First-principles data

formula & symmetry & functional & result \\
\hline
Li$_{8}$NpSe$_{6}$ & No. 148 & r²SCAN & distance between the nearest lithium and selenium atoms 2.52 angstrom; distance between the nearest neptunium and selenium atoms 2.83 angstrom \\
Tl3CeF7 & Cm, no. 8 & r²SCAN & distance between the nearest cerium and fluorine atoms 2.18 angstrom; distance between the nearest thallium and fluorine atoms 2.54 angstrom \\
(NH$_{4}$)$_{2}$Zn$_{2}$P$_{6}$O$_{18}$·8H$_{2}$O & No. 2 & r2SCAN+rVV10 & distance between the nearest hydrogen and oxygen atoms 0.97 angstrom; distance between the nearest nitrogen and hydrogen atoms 1.03 angstrom; distance between the nearest phosphorus and oxygen atoms 1.48 angstrom; distance between the nearest zinc and oxygen atoms 2.02 angstrom \\
C$_{9}$H$_{6}$Cd$_{2}$Cl$_{3}$N$_{7}$ & No. 4 & r2SCAN+rVV10 & distance between the nearest cadmium and chlorine atoms 2.55 angstrom \\
NbRh$_{3}$Al$_{2}$ & No. 123 & r²SCAN & distance between the nearest rhodium and aluminum atoms 2.55 angstrom; distance between the nearest niobium and rhodium atoms 2.81 angstrom \\
W$_{6}$Fe$_{7}$ & No. 166 & r²SCAN & NN Fe–Fe separation 2.37 angstrom; NN W–W separation 2.50 angstrom; distance between the nearest tungsten and iron atoms 2.63 angstrom \\
NaNpOsO6 & P-31c & r²SCAN & distance between the nearest osmium and oxygen atoms 1.95 angstrom; distance between the nearest neptunium and oxygen atoms 2.08 angstrom; distance between the nearest sodium and oxygen atoms 2.41 angstrom \\
PtAg$_{3}$ & No. 166 & r²SCAN & NN Ag–Ag separation 2.84 angstrom; NN Pt–Pt separation 2.84 angstrom \\
La(SO4)Cl & P21/c & r²SCAN & distance between the nearest sulfur and oxygen atoms 1.46 angstrom; distance between the nearest lanthanum and oxygen atoms 2.44 angstrom; distance between the nearest lanthanum and chlorine atoms 2.94 angstrom \\
C$_{12}$H$_{9}$Cl$_{2}$CuN$_{3}$S & No. 9 & r2SCAN+rVV10 & distance between the nearest nitrogen and hydrogen atoms 1.02 angstrom; distance between the nearest carbon and hydrogen atoms 1.08 angstrom; distance between the nearest carbon and nitrogen atoms 1.31 angstrom; NN C–C separation 1.38 angstrom; distance between the nearest nitrogen and sulfur atoms 1.71 angstrom; distance between the nearest copper and nitrogen atoms 1.98 angstrom \\
Ba2MnRuO6 & C2/m & r2SCAN+U & distance between the nearest manganese and oxygen atoms 1.90 angstrom; distance between the nearest ruthenium and oxygen atoms 1.90 angstrom; distance between the nearest barium and oxygen atoms 2.75 angstrom \\
ZrVMo & No. 74 & r²SCAN & NN Mo–Mo separation 2.61 angstrom; distance between the nearest vanadium and molybdenum atoms 2.64 angstrom; distance between the nearest zirconium and vanadium atoms 3.08 angstrom \\
Mg2TcGa3 & R-3m, no. 166 & r²SCAN & distance between the nearest technetium and gallium atoms 2.57 angstrom; distance between the nearest magnesium and gallium atoms 2.93 angstrom \\
Ba5Al2S8 & Cmce & r2SCAN+rVV10 & distance between the nearest aluminum and sulfur atoms 2.23 angstrom; distance between the nearest barium and sulfur atoms 3.01 angstrom \\
Rb$_{3}$KAu$_{2}$Bi$_{2}$ & No. 6 & r2SCAN+rVV10 & distance between the nearest gold and bismuth atoms 2.74 angstrom; distance between the nearest potassium and gold atoms 3.49 angstrom; distance between the nearest rubidium and gold atoms 3.57 angstrom \\
Ca$_{3}$Pd$_{20}$Si$_{6}$ & No. 225 & r²SCAN & distance between the nearest palladium and silicon atoms 2.41 angstrom; distance between the nearest calcium and palladium atoms 2.85 angstrom \\